Calculated properties

transition-state theory on HSE06-D3(BJ)//r2SCAN+rVV10 predicts that 3-hexyne adsorbed on amorphous SiO2 film surface with an areal OH density of 4.1/nm² (1.45 nm² cell, gas at 10 Pa) (remark: not checked against measurements; one patch of a glass that a learned potential made; the slab has a lower form) has a log10 of the equilibrium fractional coverage by the intact molecule at 250 °C, ignoring reactions of -4.2.